Simulation summary

Task: estimate the HSE06 ΔSCF on r2SCAN+rVV10 geometries result for a Hf atom (in Cl3Hf; bonded to 3 Cl, and to 2 N of the surface) of the adsorbed product of the step N-H* + HfCl4 → N-HfCl3* + HCl on GaN(10-10) surface with every topmost Ga capped by one NH2 and every topmost N by one H (adsorbed at an areal density of 1.01/nm²) (remark: not checked against measurements; the product may have lower forms; less sure for a transition metal in a compound).
Answer: shift in Hf 4f7/2 core ionisation energy relative to hafnium attached to 4 Cl in HfCl4 gas -3.73 eV

Q: What does transition-state theory on optB88-vdW//r2SCAN+rVV10 give for the reaction Hf(OtBu)4 → Hf(OtBu)3* + OtBu* (Hf(OtBu)4 = tetrakis(tert-butoxo)hafnium) at a full inhibitor layer of bis(dimethylamino)dimethylsilane (bound by SiMe2(NMe2)2 → SiC6H17N2* + ½ H2; 1.9 per nm²) on Ru(0001) (clean surface) (lateral cell area 1.57 nm², under 10 Pa of gas) (remark: not checked against measurements; from a constrained structure, not a true saddle; the inhibitors move aside, over an unknown barrier; with estimated vibrations)?
A: The log10 of the first-order rate constant for reaction of the adsorbed species, in s⁻¹, at 250 °C is -28.4.

Q: What does r2SCAN meta-GGA give for a Ga atom (bonded to 5 O; 2.45 Å from the defect) at interstitial H (charge -1; as a hydroxyl; nearest metals Ga at 2.4 Å, Ga at 2.7 Å, Ga at 3.6 Å, Ga at 3.7 Å and Ga at 3.7 Å) in Ga2O3 (amorphous) (remark: such values missed their lab check; a learned potential made the glass; metals trap two of the electrons, and in HSE06 such forms are almost never as stable as charge +1)?
A: The C_Q (e²qQ/h) of ⁷¹Ga is 9.2 MHz and the quadrupolar asymmetry is 0.64.

Q: What does r2SCAN meta-GGA give for C on O's site next to interstitial H in alpha-Al2O3 (space group R-3c) (charge +1, C1 symmetry, atom: the defect's C, with 1 H, 1 O and 4 Al as neighbours)?
A: The on-site force constant along the stiffest axis (all other atoms fixed) is 51.1 eV/Å², the intermediate principal value of the onsite force-constant tensor Φ_ii (all other atoms clamped) is 25.2 eV/Å² and the lowest eigenvalue of the single-atom Hessian (all other atoms frozen) is 9.98 eV/Å².

Q: What does r2SCAN meta-GGA give for wurtzite-structure AlN with an overall cation-site In fraction of 25% and the dopants placed only in every other basal plane (σ = 0, Al36In12N48 cell, uniform +P → layered hexagonal → −P switching) (remark: the same calculation in r2SCAN+rVV10 missed its lab check; real films switch at far lower fields)?
A: The ideal coercive field from the steepest point of the switching energy profile, forward is 42.8 MV/cm and the theoretical intrinsic coercivity from the steepest slope of the polarization-reversal path, backward is 42.6 MV/cm.

Task: estimate the r2SCAN+rVV10 result for the reaction HfCl4 → HfCl3* + Cl* at a full inhibitor layer of 2,2,6,6-tetramethyl-3,5-heptanedione (enol) (bound by Hthd → C11H19O2* + ½ H2; 1.3 per nm²) on Cu(111) (clean surface) (in-plane cell area 1.48 nm²) (remark: not checked against measurements; the inhibitors move aside, over an unknown barrier).
Answer: E(adsorbed products) − E(separated reactants) -2.97 eV

Q: What does CCSD(T)//ωB97X-D3(BJ) give for the gas-phase dissociative electron attachment e⁻ + InMe2(SiH3) → InMe(SiH3)⁻ + CH3 (remark: not checked against measurements)?
A: The thermodynamic energy threshold E_thr at 0 K is 0.98 eV.

Task: estimate the DFT-LDA result for Sc-doped polar orthorhombic HfO2 (Pca2₁) with Sc on 12.5% of cation sites and charge-compensating vacancies on 3.12% of O sites (coherently strained (111) film, 0% biaxial, disorder represented by one Hf28Sc4O62 quasirandom cell, single ferroelectric domain, 1-axis long, 3-axis parallel to the fluorite-referenced polarization) (remark: not checked against measurements).
Answer: elastic modulus C11 393 GPa, elastic modulus C22 401 GPa, elastic modulus C33 398 GPa, elastic modulus C23 138 GPa, elastic modulus C13 127 GPa and elastic modulus C12 161 GPa

Task: estimate the rev-vdW-DF2 result for the dissociation step *COOH → *CO + *OH on the (111) facet of Ir (remark: not checked against measurements).
Answer: ΔE of reaction with adsorbates at infinite separation -0.25 eV

Task: estimate the r2SCAN+rVV10 result for SiMe3(NMe2) adsorbed on bare α-quartz SiO2(0001), closed by siloxane bridges (associative (non-dissociative) adsorption at 0.70 nm⁻²).
Answer: shortest nonbonded distance from H of the adsorbed species to O of the substrate surface 2.55 Å

Q: What does harmonic transition-state theory on RPBE//rev-vdW-DF2 give for the reaction AlH2(EtCp)* → AlH(EtCp)* + H* on Al-terminated RuAl(100)?
A: The log10(k_f/s⁻¹) at 200 °C is 6.8, the log10(k_f/s⁻¹) at 300 °C is 8.1, the log10(k_f/s⁻¹) at 400 °C is 9.0, the lg(k_rev/s⁻¹) at 300 °C, site-normalised, unit coverages is 13.1 and the log10 of the reactive sticking coefficient at 300 °C is 0.0.

Task: estimate the r2SCAN+rVV10 result for the originally bare (10-10) face of wurtzite-type ZnO after uptake of 4.5 HCl molecules per square nanometer (1.34 nm² slab cell).
Answer: broken back-bond count per simulation cell 0.0

Task: estimate the RPBE result for TiN (space group Fm-3m) (in shear on (001) along [100], other stresses relaxed) (remark: not checked against measurements).
Answer: engineering shear strain γ_m corresponding to the stress maximum 28 %

Q: What does rev-vdW-DF2 give for atomic H on the Si-terminated tetragonal WSi2(112) surface (the most weakly bound atom of an adsorbed layer of 9.7 H atoms/nm² (8 per cell), with the others left on the surface, most stable site)?
A: The z(H) − z(top atoms of clean surface) is 0.55 Å, the closest hydrogen–tungsten contact distance is 1.75 Å, the closest hydrogen–silicon contact distance is 2.06 Å, the shortest distance from this hydrogen atom to another hydrogen atom of the layer is 2.32 Å and the AIM atomic charge q_H is -0.30 e.

Q: What does r2SCAN+rVV10 give for B1-phase Al0.67Sc0.33N with Mg occupying 8.33% and Hf occupying 8.33% of cation sites (cell and ions relaxed to zero stress, single Al24Sc16Hf4Mg4N48 SQS cell) (remark: this method missed its lab check)?
A: The energy above the wurtzite phase is 1.4 meV per formula unit.

Task: estimate the r2SCAN meta-GGA result for an O atom (bonded to 3 In and 1 Zn; 2.50 Å from the defect) at an O vacancy (charge +2; the missing O was bonded to 2 In and 1 Ga; nearest metals In at 2.6 Å, In at 2.6 Å, Zn at 2.8 Å, In at 2.9 Å and Ga at 3.1 Å) in a-InGaZnO4 (cooling rate 270 K/ps) (remark: not checked against measurements; a learned potential made the glass; without the cell's charged background, about 0.2 eV higher per unit of positive charge; with the core hole its sign may differ).
Answer: initial-state O 1s binding energy relative to the average for oxygen in the defect-free film 0.72 eV and initial-state O 1s core-level binding energy shift relative to the same atom in the defect-free structure 0.54 eV